First-principles data

cubic Cu₆FeGeS₈ (space group F-43m) by DFT-PBEsol -> density of states within about 0.4 eV of the Fermi level 0.510 states/eV per atom, spin polarisation near the Fermi level 7.29 %, largest spin moment on one atom 2.490 μB
Pb2SnNb3O9 (space group P4/mmm) by SevenNet-l3i5 (machine-learned potential) (remark: without LO-TO splitting) -> highest zone-center phonon 538 cm-1
orthorhombic WMo₃S₈ (space group Pmm2) by rev-vdW-DF2 (remark: doubtful: two programs disagree under rev-vdW-DF2) -> hole mass (harmonic mean over directions) 0.763 m_e
TiTaO4 (space group I-4m2) by DFT-PBEsol -> magnetic moment 0.1 μB/atom
rock-salt yttrium monosulfide, P = 1.5 GPa by WC -> density of states within about 0.2 eV of the Fermi level 0.432 states/eV per atom, mean Fermi velocity 9.125 10⁵ m/s
rhombohedral BiSbSe₃ (space group R3m), P = 8 GPa by WC -> calculated band gap 0.0 eV
rhombohedral InAlS₃ (space group R32) by MACE-MPA-0 (machine-learned potential) -> lowest optical phonon at the zone centre (negative if imaginary) 79.90 cm⁻¹
tetragonal TiCo₂Al₂ (space group I4/mmm) by PET-OMat-S (machine-learned potential) -> bulk modulus 134 GPa
tetragonal SrAg₂As₂ (space group P4/nmm) by DFT-PBEsol -> volume 21 Å³/atom
rhombohedral Si₂GeSn (space group R3m), ε = +2.4% along [1-100], all other strain components zero by GFN1-xTB (tight binding) -> lowest optical phonon at the zone centre (negative if imaginary) 43.51 cm⁻¹
orthorhombic NaLiFe₂F₆ (space group Amm2), ε = +2% along [001], all other strain components zero by DFT-PBEsol -> largest spin moment on one atom 3.423 μB, energy relative to the unstrained cell 1.408 meV/atom, uniaxial stress, positive in tension 2.154 GPa
Pb7SeTe6 (space group C2/m), -0.8% biaxial strain in the (001) plane by PET-OMat-S (machine-learned potential) -> volume 34 Å³/atom